Simulation summary

Compound & Space group & Case & Method & Remark & Result \\
\hline
Cu$_{8}$Ir(110) surface & I4/mmm, no. 139 & film 10.8 angstroms in thickness & r²SCAN & - & mean distance to the closest neighbouring atom 2.501 Å; film thickness (nucleus to nucleus) 8.945 Å; minimum nearest-neighbour distance 2.480 Å \\
InAlPt$_{3}$Pd$_{3}$ & C2/m, no. 12 & - & optB88-vdW & - & E$_{f}$ -0.5 eV atom⁻¹ \\
IrScO$_{4}$(010) surface & P2$_{1}$/c, no. 14 & film 7.6 angstroms in thickness & r²SCAN & - & work function φ 6.1 eV \\
Rh$_{3}$TiHf$_{2}$(110) surface & P4/mmm, no. 123 & film 8.7 angstroms in thickness & PET-MAD-S 1.6 (machine-learned potential) & - & surface formation energy 1.7 J/m² \\
MnGaSn & - & (001) film, about 12 Å thick, with In for the outermost Sn & HISS & - & electronic density of states near the Fermi level (within about 0.2 eV) 0.346 states/eV per atom; spin polarisation in the vicinity of the Fermi level -12.23 %; largest on-site spin moment 3.953 Bohr magnetons \\
AlCu$_{3}$Ni(11$\bar{2}$0) surface & R3m, no. 160 & film 6.5 angstroms in thickness & r²SCAN & - & magnetic moment per atom 0.1 Bohr magnetons per atom \\
chalcopyrite GaCuSe$_{2}$ & I$\bar{4}$2d, no. 122 & As dopant on a Se site, on 1 of 16 sublattice sites & MACE-MPA-0 (machine-learned potential) & - & substitution energy 1.0 eV \\
ordered Cd$_{0.75}$Hg$_{0.25}$Se$_{0.5}$Te$_{0.5}$ & Cmm2, no. 35 & S dopant on a Te site, on 1 of 8 sublattice sites & HSE & - & calculated largest eigenvalue gap in the neighborhood of the Fermi level 0.908 eV; calculated occupied-unoccupied gap 0.908 eV \\
ordered Mg$_{0.5}$Zn$_{0.5}$O & Pmc2$_{1}$, no. 26 & neutral Mg self-interstitial, supercell size: 32 atoms & r²SCAN & - & maximum displacement of a host atom from its unrelaxed position 1.140 Å \\
CuBa$_{2}$O$_{3}$ & Immm, no. 71 & Mo dopant on a Cu site, on 1 of 5 sublattice sites & r²SCAN & - & substitution energy -1.9 eV \\
Mg6Pt5Ag & P2/m & (001) surface, 20.5 Å film & BLYP & doubtful: it includes the strain energy of another functional's geometry & surface formation energy 0.9 J/m² \\
AlAgPdHf(110) surface & F$\bar{4}$3m, no. 216 & film 13.6 angstroms in thickness & MS-PBEl & - & work function φ 4.2 eV \\